formula, system, method, remark, thermodynamic transition level ε(+5/+4) relative to the valence band maximum of amorphous InGaZnO4 [eV]
oxygen-vacancy–sulfur complex near the interface of an amorphous SiO2 film on amorphous InGaZnO4, "in the amorphous InGaZnO4, 1.3 Å away from interface 1", HISS, one site in one model; a metastable level in HSE06; the glass itself may hold the carrier; the passivant doesn't stay bonded at the defect; includes a wider rearrangement of the stack; an unsure charge correction; the same calculation in HSE06 missed its lab check, 2.57